Computed values

We ran AM05 on Mo2 Ru2 W1 in No. 107 and found that its computed E_gap is 0.0 eV.
We ran r²SCANh on Cd3 Mg1 S1 Se3 in No. 156 (-4.5% biaxial strain parallel to (0001)) and found that its computed E_gap is 1.9 eV.